## amorphous phase of In-Ga-Zn-O with 1:4:1 cation stoichiometry, O atom (bonded to 1 In and 3 Ga; to 1 In and 2 Ga without the defect; 3.20 Å from the defect) at an O vacancy holding one H (charge +1; as H on metal; the missing O was bonded to 2 Ga; nearest metals Ga at 1.8 Å, Ga at 2.4 Å, Zn at 2.7 Å, Ga at 2.9 Å and Zn at 3.0 Å)
r2SCAN results
remark: such values missed their lab check; a learned potential made the glass
quadrupole coupling C_Q of ¹⁷O: -2.62 MHz
field-gradient asymmetry η: 0.76

## non-crystalline In-Zn oxide of metal composition In:Zn = 2:1, O atom (bonded to 3 In; 3.12 Å from the defect) at two interstitial H from a split H2 (charge 0; as one H on metal and a hydroxyl; the metals nearest to either H are Zn at 1.6 Å, Zn at 2.4 Å, In at 2.5 Å, Zn at 2.6 Å and In at 2.7 Å)
HSE06 on r2SCAN geometries results
remark: such values missed their lab check; a learned potential made the glass
quadrupole coupling C_Q of ¹⁷O: 4.57 MHz

## non-crystalline Ga-Zn oxide of metal composition Ga:Zn = 2:1, O atom (bonded to 3 Ga and 1 Zn; 3.09 Å from the defect) at interstitial H (charge -1; as a hydroxyl; nearest metals Ga at 2.4 Å, Ga at 2.6 Å, Ga at 2.8 Å, Ga at 2.9 Å and Ga at 3.1 Å)
r2SCAN results
remark: such values missed their lab check; a learned potential made the glass; metals trap two of the electrons
quadrupole coupling C_Q of ¹⁷O: 3.79 MHz
field-gradient asymmetry η: 0.30

## non-crystalline Ga-Zn oxide of metal composition Ga:Zn = 5:1, O atom (bonded to 3 Ga at 1.86 to 1.95 Å), pristine, quenched model 3
r2SCAN with semicore states results
remark: such values missed their lab check; a learned potential made the glass
quadrupole coupling C_Q of ¹⁷O: 5.97 MHz

## amorphous In-Ga oxide (In:Ga = 1:2), O atom (bonded to 1 In and 2 Ga; 2.63 Å from the defect) at interstitial H (charge -1; as a hydroxyl; nearest metals Ga at 2.5 Å, Ga at 2.6 Å, In at 2.8 Å, In at 3.0 Å and In at 3.1 Å)
r2SCAN results
remark: such values missed their lab check; a learned potential made the glass; metals trap two of the electrons, and in HSE06 such forms are almost never as stable as charge +1; includes a lasting rearrangement of the glass
quadrupole coupling C_Q of ¹⁷O: 5.45 MHz
field-gradient asymmetry η: 0.49

## non-crystalline In-Ga oxide of metal composition In:Ga = 1:5, O atom (bonded to 1 In and 3 Ga; to 1 In and 2 Ga without the defect; 3.66 Å from the defect) at an O vacancy holding one H (charge +1; as H on metal; the missing O was bonded to 4 Ga; nearest metals Ga at 1.9 Å, Ga at 2.2 Å, Ga at 2.3 Å, Ga at 2.5 Å and Ga at 3.3 Å)
LAK on r2SCAN geometries results
remark: such values missed their lab check; a learned potential made the glass; the sign means little, as η is near 1
quadrupole coupling C_Q of ¹⁷O: -1.50 MHz

## amorphous In-Ga-Zn oxide (In:Ga:Zn = 3:2:1), O atom (bonded to 2 In and 2 Ga; to 2 In and 1 Ga without the defect; 3.30 Å from the defect) at an O vacancy holding one H (charge -1; as H on metal; the missing O was bonded to 2 In and 1 Ga; nearest metals In at 1.9 Å, In at 2.1 Å, Ga at 2.4 Å, Ga at 3.3 Å and Ga at 3.4 Å)
r2SCAN results
remark: such values missed their lab check; a learned potential made the glass; it may ionize in a larger cell; metals trap two of the electrons, and in HSE06 such forms are almost never as stable as charge +1
quadrupole coupling C_Q of ¹⁷O: -2.66 MHz
field-gradient asymmetry η: 0.66

## non-crystalline In-Ga oxide of metal composition In:Ga = 2:1, O atom (bonded to 3 In and 1 Ga at 1.94 to 2.34 Å), pristine, quenched model 6
LAK on r2SCAN geometries results
remark: such values missed their lab check; a learned potential made the glass
quadrupole coupling C_Q of ¹⁷O: -2.52 MHz

## non-crystalline In-Zn oxide of metal composition In:Zn = 1:5, O atom (bonded to 1 In and 3 Zn; 2.56 Å from the defect) at interstitial H (charge -1; as H on metal; nearest metals Zn at 1.6 Å, In at 1.9 Å, Zn at 2.2 Å, Zn at 3.1 Å and In at 3.2 Å)
r2SCAN results
remark: such values missed their lab check; a learned potential made the glass; usually not the lowest form at this charge; includes a lasting rearrangement of the glass
quadrupole coupling C_Q of ¹⁷O: 1.75 MHz
field-gradient asymmetry η: 0.47

## amorphous phase of In-Ga-Zn-O with 1:2:1 cation stoichiometry, O atom (bonded to 2 In and 1 Ga; 2.10 Å from the defect) at interstitial H (charge -1; as a hydroxyl; nearest metals Ga at 2.5 Å, Ga at 2.5 Å, Ga at 2.8 Å, In at 2.8 Å and In at 3.0 Å)
LAK on r2SCAN geometries results
remark: such values missed their lab check; a learned potential made the glass; it may ionize in a larger cell; metals trap two of the electrons, and in HSE06 such forms are almost never as stable as charge +1; includes a lasting rearrangement of the glass; the sign means little, as η is near 1
quadrupole coupling C_Q of ¹⁷O: -4.62 MHz

## amorphous In-Ga-Zn oxide (In:Ga:Zn = 2:1:3), O atom (bonded to 2 In and 2 Zn at 1.97 to 2.22 Å), defect-free, quenched sample 4
LAK on r2SCAN geometries results
remark: such values missed their lab check; a learned potential made the glass
quadrupole coupling C_Q of ¹⁷O: -2.07 MHz

## amorphous In-Ga-Zn oxide (In:Ga:Zn = 2:3:1), O atom (bonded to 3 In and 1 Ga; 3.90 Å from the defect) at an O vacancy holding two H (charge +2; as one H on metal and a hydroxyl; the missing O was bonded to 2 In and 1 Ga; nearest metals Ga at 1.8 Å, In at 2.1 Å, In at 2.5 Å, Ga at 2.9 Å and Zn at 3.1 Å)
LAK on r2SCAN geometries results
remark: such values missed their lab check; a learned potential made the glass
quadrupole coupling C_Q of ¹⁷O: -0.96 MHz